First-principles data

2H-aluminum nitride, Ga_Al-v_Al, μ_tot(q = -1) = 2 μB, μ_tot(q = -2) = 1 μB | HISS (remark: from an extrapolated curve; such barriers missed their lab check, and real ones can be far lower) | classical barrier to electron trapping by the defect in charge state -1, from configuration-coordinate curves: 2.15 eV | Eb,p (classical, CC diagram, q = -2 before capture): 1.33 eV
beta-Ga2O3 (space group C2/m), Hf on Ga's site next to a vacancy of O, on the Ga site with 6 O neighbours at a mean 2.00 Å and the O site with 4 Ga neighbours at a mean 2.01 Å, net spin 1 μB at charge +2 and 0 μB at charge +1, in a metastable form at charge +2 and +1 | DFT (r2SCAN) (remark: one charge is never the lowest (negative U); the pair isn't bound at some charges; the host also self-traps holes; such barriers missed their lab check, and real ones can be far lower) | Eb,p (classical, CC diagram, q = +1 before capture): 0.03 eV | Marcus barrier for hole capture in charge state +1: 0.02 eV
baddeleyite (zirconium dioxide), N_O, O site with 4 Zr ligands, mean bond length 2.21 Å, net spin moment 1 μB when the charge is 0 and 0 μB when it is -1, metastable geometry at charge 0 | DFT (r2SCAN) (remark: one charge is never the lowest (negative U); such barriers missed their lab check, and real ones can be far lower) | classical barrier to electron trapping by the defect in charge state 0, from configuration-coordinate curves: 1.15 eV
cubic boron nitride, N_B, μ_tot(q = +2) = 0 μB, μ_tot(q = +1) = 1 μB | DFT (r2SCAN) (remark: the carrier changes its orbital on the way; such barriers missed their lab check, and real ones can be far lower) | Eb,p (classical, CC diagram, q = +1 before capture): 0.06 eV
hexagonal lanthana, N_O, N↑ − N↓ equivalent to 0 μB at q = +1 and 1 μB at q = 0, higher-lying local minimum at q = 0 | hybrid DFT (HSE06) (remark: one charge is never the lowest (negative U); such barriers missed their lab check, and real ones can be far lower) | classical barrier to electron trapping by the defect in charge state +1, from configuration-coordinate curves: 0.01 eV | Eb (Marcus), electron capture, q = +1: 0.01 eV
hexagonal gallium nitride, Al_Ga-P_N, μ_tot(q = +1) = 1 μB, μ_tot(q = 0) = 0 μB | DFT (r2SCAN) (remark: the pair isn't bound at some charges; one charge would lose its carrier to a band; depends on the cell's size; such barriers missed their lab check, and real ones can be far lower) | Eb,p (classical, CC diagram, q = 0 before capture): 0.10 eV
bromellite (beryllium oxide), F_O, N↑ − N↓ equivalent to 1 μB at q = -2 and 0 μB at q = -3, higher-lying local minimum at q = -2 | DD-r2SCAN (remark: it has rearranged away from the named sites; one charge is never the lowest (negative U); one vibration describes it poorly; such barriers missed their lab check, and real ones can be far lower) | classical barrier to electron trapping by the defect in charge state -2, from configuration-coordinate curves: 0.00 eV | Eb (Marcus), electron capture, q = -2: 0.00 eV
quartz-type germania, v_Ge, μ_tot(q = -3) = 1 μB, μ_tot(q = -4) = 0 μB | DD-r2SCAN (remark: one charge is never the lowest (negative U); an unsure charge correction; one vibration describes it poorly; such barriers missed their lab check, and real ones can be far lower) | classical barrier to electron trapping by the defect in charge state -3, from configuration-coordinate curves: 0.13 eV | Eb (Marcus), electron capture, q = -3: 0.00 eV | Marcus barrier for hole capture in charge state -4: 1.48 eV
β-silicon nitride (space group P6_3/m), C_Si-Ti_Si, N↑ − N↓ equivalent to 0 μB at q = -2 and 1 μB at q = -3, higher-lying local minimum at q = -3 | DFT (r2SCAN) (remark: the spin is unsure; such barriers missed their lab check, and real ones can be far lower) | classical barrier to electron trapping by the defect in charge state -2, from configuration-coordinate curves: 0.03 eV | Eb (Marcus), electron capture, q = -2: 0.03 eV
anatase (titanium dioxide), N_O, N↑ − N↓ equivalent to 2 μB at q = +3 and 1 μB at q = +2, higher-lying local minimum at q = +2 | DFT (r2SCAN) (remark: one charge is never the lowest (negative U); such barriers missed their lab check, and real ones can be far lower) | classical barrier to electron trapping by the defect in charge state +3, from configuration-coordinate curves: 0.00 eV | Eb (Marcus), electron capture, q = +3: 0.00 eV
theta-Al2O3 (space group C2/m), N on O's site, on the O site with 4 Al neighbours at a mean 1.93 Å, net spin 1 μB at charge 0 and 0 μB at charge -1, in a metastable form at charge 0 | DD-r2SCAN (remark: from an extrapolated curve; such barriers missed their lab check, and real ones can be far lower) | Eb,p (classical, CC diagram, q = -1 before capture): 0.49 eV
diamond cubic Si (space group Fd-3m), Au on Si's site next to interstitial C, net spin 1 μB at charge 0 and 0 μB at charge -1 | DD-r2SCAN (remark: the spin is unsure; the same atoms are lower as another defect; may be a broken-symmetry spin state; from an extrapolated curve; such barriers missed their lab check, and real ones can be far lower) | classical barrier to electron trapping by the defect in charge state 0, from configuration-coordinate curves: 0.72 eV
ordered Hf0.5Zr0.5O2 (space group Pc), C_O-H_i, at an O site coordinated by 1 Hf and 2 Zr (mean distance 2.11 Å), magnetic moment 0 μB in charge state +3 and 1 μB in charge state +2, metastable configuration in charge state +2 | DD-r2SCAN (remark: it has rearranged away from the named sites; one charge is never the lowest (negative U); the carrier changes its orbital on the way; the host also self-traps holes; such barriers missed their lab check, and real ones can be far lower) | Eb,p (classical, CC diagram, q = +2 before capture): 0.13 eV | Marcus barrier for hole capture in charge state +2: 0.06 eV
sphalerite (zinc sulphide), v_S, μ_tot(q = +2) = 0 μB, μ_tot(q = +1) = 1 μB | DD-r2SCAN (remark: one charge is never the lowest (negative U); from an extrapolated curve; such barriers missed their lab check, and real ones can be far lower) | classical barrier to electron trapping by the defect in charge state +2, from configuration-coordinate curves: 0.16 eV
3C-SiC (space group F-43m), Ag on Si's site, net spin 3 μB at charge 0 and 2 μB at charge -1 | DFT (r2SCAN) (remark: the spin is unsure; the carrier changes its orbital on the way; from an extrapolated curve; such barriers missed their lab check, and real ones can be far lower) | classical barrier to electron trapping by the defect in charge state 0, from configuration-coordinate curves: 0.05 eV | Eb,p (classical, CC diagram, q = -1 before capture): 1.33 eV
baddeleyite-type hafnia, Sn_Hf-H_i, μ_tot(q = -2) = 1 μB, μ_tot(q = -3) = 0 μB | HISS (remark: one charge is never the lowest (negative U); the pair isn't bound at some charges; such barriers missed their lab check, and real ones can be far lower) | classical barrier to electron trapping by the defect in charge state -2, from configuration-coordinate curves: 0.01 eV | Eb (Marcus), electron capture, q = -2: 0.01 eV
cubic diamond (carbon), O_C-v_C, μ_tot(q = +1) = 1 μB, μ_tot(q = 0) = 2 μB | DFT (r2SCAN) (remark: may be a broken-symmetry spin state; from an extrapolated curve; such barriers missed their lab check, and real ones can be far lower) | Eb,p (classical, CC diagram, q = 0 before capture): 2.16 eV
cubic yttria (space group Ia-3), Si_Y, Y site with 6 O ligands, mean bond length 2.28 Å, net spin moment 1 μB when the charge is 0 and 0 μB when it is -1, metastable geometry at charge 0 | DD-r2SCAN (remark: it has rearranged away from the named sites; one charge is never the lowest (negative U); the host also self-traps holes; such barriers missed their lab check, and real ones can be far lower) | Eb,p (classical, CC diagram, q = -1 before capture): 1.96 eV | Marcus barrier for hole capture in charge state -1: 1.57 eV
alpha-quartz SiO2 (space group P3221), As on Si's site next to C on O's site, net spin 1 μB at charge +2 and 0 μB at charge +1 | DFT (r2SCAN) (remark: it has rearranged away from the named sites; the same atoms are lower as another defect; such barriers missed their lab check, and real ones can be far lower) | Eb,p (classical, CC diagram, q = +1 before capture): 0.16 eV | Marcus barrier for hole capture in charge state +1: 0.17 eV
bixbyite In2O3 (space group Ia-3), Zn on In's site next to a vacancy of In, on the In site with 6 O neighbours at a mean 2.18 Å and the In site with 6 O neighbours at a mean 2.19 Å, net spin 4 μB at charge +2 and 3 μB at charge +1 | DFT (r2SCAN) (remark: the same atoms are lower as another defect; the spin is unsure; one charge would lose its carrier to a band; from an extrapolated curve; such barriers missed their lab check, and real ones can be far lower) | classical barrier to electron trapping by the defect in charge state +2, from configuration-coordinate curves: 1.36 eV | Eb (Marcus), electron capture, q = +2: 1.71 eV
rock salt magnesium oxide, substitutional vanadium on the magnesium site, μ_tot(q = +2) = 1 μB, μ_tot(q = +1) = 2 μB | HISS (remark: the carrier changes its orbital on the way; from an extrapolated curve; such barriers missed their lab check, and real ones can be far lower) | Eb,p (classical, CC diagram, q = +1 before capture): 0.07 eV
diamond-cubic germanium, Ga_Ge-S_Ge, μ_tot(q = 0) = 1 μB, μ_tot(q = -1) = 0 μB | hybrid DFT (HSE06) (remark: it has rearranged away from the named sites; one vibration describes it poorly; from an extrapolated curve; such barriers missed their lab check, and real ones can be far lower) | Eb,p (classical, CC diagram, q = -1 before capture): 0.00 eV
IGZO (space group P2/m), Al_Zn-v_Zn, ordered cation arrangement, net magnetization 1 μB (q = 0), 0 μB (q = -1) | HISS (remark: one charge is never the lowest (negative U); the carrier changes its orbital on the way; such barriers missed their lab check, and real ones can be far lower) | classical barrier to electron trapping by the defect in charge state 0, from configuration-coordinate curves: 0.18 eV | Eb (Marcus), electron capture, q = 0: 0.27 eV | Marcus barrier for hole capture in charge state -1: 0.00 eV
ZB gallium arsenide, Sn_As, μ_tot(q = 0) = 1 μB, μ_tot(q = -1) = 0 μB | HISS (remark: such barriers missed their lab check, and real ones can be far lower) | classical barrier to electron trapping by the defect in charge state 0, from configuration-coordinate curves: 0.97 eV